- Cu2ZrSb2 [P-3m1, trigonal]: PBEsol density of states within about 0.2 eV of the Fermi level 0.377 states/eV per atom